Calculated properties

compound  symmetry  case  functional  remark  result
amorphous In-Zn-O with In:Zn = 1:1  -  O atom (bonded to 3 In and 1 Zn at 1.99 to 2.27 Å), pristine, quenched model 2  HSE06 on r²SCAN geometries  such values missed their lab check; a learned potential made the glass  NQCC C_Q for ¹⁷O -1.00 MHz
bare Mo(110) slab  -  MoCl5 adsorbed on a full inhibitor layer of 1,3-dimethylimidazol-2-ylidene (bound by IMe → C5H7N2* + ½ H2; 2.6 per nm²), less one molecule per cell,, 1.54 nm² slab cell, gas phase at 10 Pa  transition-state theory on r²SCAN+rVV10  not checked against measurements; with estimated vibrations  log10 θeq of the intact molecule at 400 °C, neglecting reactions 0.0
zinc-blende GeSi  F-43m  Cr on Si's site, ordered model, neutral, 2 unpaired electrons, 1e20 defects/cm³, 300 K, relaxation-time approximation  r²SCAN + T-matrix and Boltzmann transport  this method missed its lab check; leaves out scattering by the defect's spin or reorientation; the real, disordered material conducts heat much less well  upper cutoff frequency for 50% of the cumulative phonon thermal conductivity 1.5 THz; mean free path below which phonons carry 50% of the heat 720 nm
wurtzite GaN doped with 16.7% La on the cation sites  -  (0001) film, εxx = εyy = 0%, single SQS cell (Ga40La8N48)  r²SCAN+rVV10  not checked against measurements  √(C33^D/ρ) 6.87 km/s
an O vacancy with added F near the interface of Si4O5N2 on Si(001)  -  0.3 Å into the amorphous Si4O5N2 from interface 1  hybrid DFT (HSE06)  one site in one model; not checked against measurements  detachment energy of fluorine as a free atom, with the charge state staying at 0 4.40 eV; dissociation energy to release a free F atom with the Fermi level at midgap of Si (positive if bound) 4.40 eV; dissociation energy to release a free F atom with the Fermi level at the CBM of Si (positive if bound) 4.63 eV
amorphous SiO2 with a methylated surface, used as a model of SiOCH, having 2.8 Si-CH3 and 1.4 OH per square nanometer  -  reaction O-H* + SiH3Me → O-SiH2Me* + H2 (SiH3Me = methylsilane), 1.45 nm² slab cell, gas phase at 10 Pa  transition-state theory on HSE06-D3(BJ)//r²SCAN+rVV10  r2SCAN+rVV10 missed its lab check on sticking probabilities; one patch of a glass that a learned potential made; the slab may have a lower form  kB T² d ln k/dT for the reaction from the adsorbed state at 250 °C 1.58 eV; log10 of the forward rate constant from the adsorbed state (s⁻¹) at 250 °C -4.0; log kb (base 10, backward reaction, s⁻¹) at 250 °C -12.8; log10 γ (γ = reaction probability per collision) at 250 °C -15.0
aqueous conversion of [NbO(C2O4)(OH)(H2O)2] (distorted octahedral, singlet, ligand bound by 2 carboxyl O) to [NbO(C2O4)(OH)(H2O)3] (pentagonal bipyramidal, singlet, ligand bound by 2 carboxyl O)  -  balanced by liquid water; ligand, in any protonation state: oxalate  ωB97M-V/SMD//B3LYP-D4 with no outer waters  not checked against measurements  standard free energy change ΔG° at 25 °C 6.9 kJ/mol
bare Co(0001)  -  O atom (in CH3O2S; bonded to S, and to 2 Co of the surface) of reacted MeSO3H (split into CH3O2S (on Co) and OH (on Co)), coverage 1.19 per nm²  r²SCAN ΔSCF on r²SCAN+rVV10 geometries  its lab check passed, but had no case like this; other products may be lower  EB(O 1s) (EF = 0, calibrated to one experimental line) 531.05 eV